Simulation summary

silanol-terminated SiO2 (α-cristobalite, (101) face) with 4.9 single ≡Si–OH sites per nm², N atom (in C6H16NSi; bonded to 2 C and Si; accepting an H bond from O) of the adsorbed product of the step O-H* + SiMe3(NEt2) → O-SiMe2(NEt2)* + CH4, coverage 0.61 per nm² by HSE06 ΔSCF on r2SCAN+rVV10 geometries (remark: not checked against measurements; the product may have lower forms) -> core-level N 1s binding-energy shift (relative to N bonded to 2 C and Si in gaseous SiMe3(NEt2)) 0.83 eV
bare MgO(100) surface, N atom (bonded to 3 H, and to Mg of the surface) of intact adsorbed NH3, coverage 0.71 per nm² by PBEsol ΔSCF on r2SCAN+rVV10 geometries (remark: not checked against measurements) -> core-level N 1s binding-energy shift (relative to N bonded to 3 H in gaseous NH3) -0.30 eV